HfZrMoRh (P4mm) / r2SCAN / mean Bader atomic volume of hafnium: 14.1 Å3 / mean Bader atomic volume of zirconium: 14.1 Å3 / mean Bader atomic volume of molybdenum: 21.3 Å3 / mean Bader atomic volume of rhodium: 21.9 Å3
ErTmF₆ (Fm3̄m) / r2SCAN (remark: 4f levels left out) / energy above hull (E_hull): 99 meV atom⁻¹ / ρ_calc: 4.78 g/cm^3
Y₃PtAgAuIn₃ (P6̄) / r2SCAN / E_f: -0.86 eV per atom
ZnSb₂O(PO₄)₂ (P2₁2₁2₁) / r2SCAN / average QTAIM charge of Zn: 1.46 e / average QTAIM charge of Sb: 2.07 e / average QTAIM charge of P: 3.87 e / average QTAIM charge of O: -1.48 e
Sc₃Ge₂ (P4/mbm) / r2SCAN / nearest-neighbour Ge–Ge distance: 2.60 Å / nearest-neighbour Sc–Ge distance: 2.78 Å
SrPd₄As₃ (P4/mmm) / r2SCAN / partial DOS of Sr 4d states at EF per eV and Sr atom: 0.30 / partial DOS of Pd 4d states at EF per eV and Pd atom: 0.42 / partial DOS of As 4s states at EF per eV and As atom: 0.061 / partial DOS of As 4p states at EF per eV and As atom: 0.47
AuScTe₂ (P2₁/c) / r2SCAN+rVV10 / electron effective mass along [001]: 0.58 m_0 / me* along b: 0.91 m_0 / effective mass of electrons normal to the (100) plane: 20 m_0
CH₃I (Pnma) / r2SCAN + spin-orbit coupling / spin-splitting energy ΔE (VB): 0.00 meV / valence-band linear Rashba/Dresselhaus spin-splitting coefficient: 0.00 eV Å / conduction-band spin splitting: 0.00 meV / linear spin-splitting coefficient of the conduction band: 0.00 eV Å
SrPtGeSi₂ (I4mm) / r2SCAN / mean Bader atomic volume of strontium: 17.5 Å3 / mean Bader atomic volume of platinum: 26.0 Å3 / mean Bader atomic volume of germanium: 20.6 Å3 / mean Bader atomic volume of silicon: 16.0 Å3
Mg5Ir2AgIn2 (P4/mbm) / r2SCAN / free-carrier plasma frequency: 4.21 eV / root-mean-square Fermi velocity: 6.63 ×10⁵ m/s / resistivity–mean free path product (ρλ): 20.0 ×10⁻¹⁶ Ω m² / lowest free-carrier plasma energy: 3.01 eV / largest intraband plasma frequency: 5.91 eV / ρ0λ along the best axis: 10.7 ×10⁻¹⁶ Ω m²
Bi₃Mn₂O₇ (Cm) / r2SCAN+U / nearest-neighbour Mn–O distance: 1.89 Å / nearest-neighbour Bi–O distance: 2.14 Å
Nb₃O₇F (Cmmm) / r2SCAN / hole eff. mass (c direction): 1.4 m_0 / hole eff. mass (a direction): 2.2 m_0 / hole effective mass along b: 5.6 m_0
K2U3TaO12 (C2/m) / r2SCAN+U shifted to the HSE06 gap / n (λ = 589 nm, E nearly ⊥ bc): 1.99 / refractive index nb at 589 nm: 2.00 / RI at 589 nm (6° from the c axis): 2.00
Cs₂Ag₂ThS₄ (C2/m) / r2SCAN+rVV10 / principal EFG component Vzz at the Th site: 18.6 ×10²¹ V/m² / Th quadrupolar asymmetry parameter ηQ: 0.14 / size of the Th NMR quadrupolar coupling CQ: 1395 MHz / highest-frequency Th NQR line: 417 MHz
BaGaPO (P3m1) / r2SCAN / shear modulus: 31.8 GPa / E: 82.4 GPa / Poisson's ratio: 0.29 / ρ_calc: 4.84 g/cm^3 / hydrostatic bulk modulus: 66.2 GPa / universal anisotropy index (5G_V/GR + KV/KR − 6): 1.0
monoclinic LaSc₃(BO₃)₄ (C2/c) / r2SCAN / nearest-neighbour B–O distance: 1.37 Å / nearest-neighbour Sc–O distance: 2.04 Å / nearest-neighbour La–O distance: 2.46 Å